Computed values

Compound & System & Functional & Remark & Barrier to passage of the molecule through the surface layer, measured from the gas phase [eV] \\
\hline
Rh(C2H4)2(acetylacetonate) adsorbed on the Rh(111) surface pre-covered by 6.4 CH3 species per nm² & 1.57 nm² cell, acac: acetylacetonate & rev-vdW-DF2 & a rough estimate, and no saddle; the path's top lies elsewhere & 0.67 \\
MoCl4 on Si-terminated Mo3Si(110) with a preadsorbed CH3 density of 7.4 × 10¹⁴ cm⁻² & 1.35 nm² cell & r2SCAN+rVV10//rev-vdW-DF2 & the layer has a lower arrangement that the search missed; a rough estimate, and no saddle; the path's top lies elsewhere & 0.23 \\
SiH3Cl adsorbed on the Si-terminated NbSi2(10-12) surface pre-covered by 6.5 Br nm⁻² & 1.53 nm² cell & RPBE//rev-vdW-DF2 & a rough estimate, and no saddle; the path's top lies elsewhere & 1.57 \\
Rh(CH2CHCH2)(CO)2 adsorbed on a MnP-type RhSi(011) slab (axes b < a < c), Si-terminated and precovered with 7.6 I per nm² & 1.58 nm² cell & optB88-vdW//rev-vdW-DF2 & a rough estimate, and no saddle; the path's top lies elsewhere & 1.39 \\
H2 on Al/Rh-terminated RhAl(110) in the presence of preadsorbed CH3 (8.9 × 10¹⁴ cm⁻²) & 1.01 nm² cell & r2SCAN+rVV10//rev-vdW-DF2 & a rough estimate, and no saddle & 0.28 \\
AlI3 on Al-terminated theta-phase CuAl2(001) with a preadsorbed chlorine density of 8.2 × 10¹⁴ atoms/cm² & 1.46 nm² cell & RPBE//rev-vdW-DF2 & a rough estimate, and no saddle & 2.11 \\